Computed values

LAK on r2SCAN geometries run on a-InGaZnO4 obtained at a quenching rate of 270 K ps⁻¹, H atom (neighbours Zn at 1.66 Å (which has 3 O), Zn at 1.69 Å (3 O); nearest O at 2.78 and 2.81 Å) at an O vacancy holding one H (charge 0; as H on metal; the missing O was bonded to 1 In and 3 Zn; nearest metals Zn at 1.9 Å, Zn at 2.1 Å, Zn at 2.3 Å, In at 2.5 Å and Ga at 3.7 Å) (remark: not checked against measurements; a learned potential made the glass; the structure isn't a minimum in HSE06; this form is never the stable one in HSE06) finished: isotropic hyperfine coupling a_iso(¹H) = 29.9 MHz, smallest-magnitude eigenvalue of the ¹H hyperfine matrix = 26.8 MHz, ¹H A-tensor principal value (middle by absolute value) = 27.2 MHz, largest-magnitude eigenvalue of the ¹H hyperfine matrix = 35.7 MHz
r2SCAN meta-GGA run on amorphous gallium-zinc oxide (1:1 Ga:Zn), H atom (neighbours Zn at 1.67 Å (which has 3 O), Zn at 1.68 Å (3 O); nearest O at 2.52 and 2.65 Å) at an O vacancy holding one H (charge 0; as H on metal; the missing O was bonded to 1 Ga and 3 Zn; nearest metals Zn at 1.7 Å, Zn at 2.0 Å, Ga at 2.2 Å, Zn at 2.7 Å and Zn at 3.0 Å) (remark: not checked against measurements; a learned potential made the glass; it may ionize in a larger cell; this form is never the stable one in HSE06) finished: isotropic hyperfine coupling a_iso(¹H) = 29.6 MHz, smallest-magnitude eigenvalue of the ¹H hyperfine matrix = 28.2 MHz, ¹H A-tensor principal value (middle by absolute value) = 28.4 MHz, largest-magnitude eigenvalue of the ¹H hyperfine matrix = 32.2 MHz